Calculated properties

triclinic SiB$_{6}$As(001) surface (P$\bar{1}$, triclinic)
functional: r2SCAN+rVV10
surface energy: 1.73 J m-2

monoclinic GaAlF$_{4}$ (gallium aluminum fluoride) (Cc, monoclinic), (100)-oriented surface
functional: r²SCAN
remark: may be polar
surface energy: 1.87 J m-2

tetragonal intermetallic Ta$_{3}$Mo$_{4}$Re$_{2}$Fe(113) surface (P4/mmm, tetragonal)
functional: r²SCAN
surface energy: 3.33 J m-2

cubic Be$_{7}$B$_{3}$ (beryllium boride) (Im$\bar{3}$m, cubic), (411)-oriented surface
functional: r²SCAN
surface energy: 1.16 J m-2

tetragonal CuAlAs$_{4}$ (copper aluminum arsenide) (P4$_{1}$, tetragonal), (104)-oriented surface
functional: r²SCAN
remark: may be polar
surface energy: 0.71 J m-2

monoclinic Na$_{3}$Li$_{3}$Lu$_{4}$O$_{9}$ (sodium lithium lutetium oxide) (Cm, monoclinic), (010)-oriented surface
functional: r²SCAN
surface energy: 1.58 J m-2

orthorhombic LaOs$_{2}$B$_{2}$ (lanthanum osmium boride) (Fddd, orthorhombic), (101)-oriented surface
functional: r²SCAN
surface energy: 1.97 J m-2

BaHg5 (P6/mmm), (10-11) surface
functional: GGA-PBEsol
remark: perhaps lowered by a distortion
surface energy: 0.43 J m-2

tetragonal FeAl$_{2}$N$_{3}$ (iron aluminum nitride) (I$\bar{4}$m2, tetragonal), (102)-oriented surface
functional: r²SCAN
remark: may be polar
surface energy: 2.56 J m-2

hexagonal K$_{2}$CuZnSb$_{2}$ (potassium copper zinc antimonide) (P$\bar{6}$m2, hexagonal), (0001)-oriented surface
functional: r2SCAN+rVV10
surface energy: 0.51 J m-2

monoclinic Pb$_{3}$SnGe$_{4}$Te$_{8}$(010) surface (Cm, monoclinic)
functional: r2SCAN+rVV10
surface energy: 0.44 J m-2

rhombohedral ZnIn$_{3}$As$_{3}$Te(11$\bar{2}$3) surface (R3m, rhombohedral)
functional: r2SCAN+rVV10
surface energy: 0.70 J m-2